Calculations on a sheet of Mo3VSe7Te [Cm] (1 layer) with PET-OMat-S (machine-learned potential) (remark: doubtful: it includes the strain energy of another functional's geometry) yield a formation energy of -0.6 eV/atom.
Calculations on Ru2Si [Pnma] with GAM yield a density of states within about 0.4 eV of the Fermi level of 0.842 states/eV per atom.